Calculated properties

Calculations on LiVF4 (Cmmm) with PBEsol+DMFT yield a long-time d-shell moment in the paramagnet (maximum over sites) of 1.966 Bohr magnetons and a highest instantaneous on-site magnetic moment of the d electrons of 2.085 Bohr magnetons. Calculations on ordered MnCo4Al1.5In1.5 (Pm) with PBEsol yield a ΔHf of -0.14 eV per atom.